{"formula": "La6P3SeS2", "sg": "C2/m, No. 12", "case": "(001) face, half a plane of P termination above La and S", "xc": "r2SCAN+rVV10", "workfunction [eV]": 2.93}
{"formula": "Y7Ru2Te2", "sg": "Imm2, No. 44", "case": "(001) face, Te termination above 2 Y (out of Y2Te) and 2 Y and, on the other side, Te (out of Y2Te) termination above 2 Y", "xc": "DFT (r2SCAN)", "mean surface energy γ [J/m²]": 0.88, "average isotropic surface stress (positive = tensile) [N/m]": 1.4}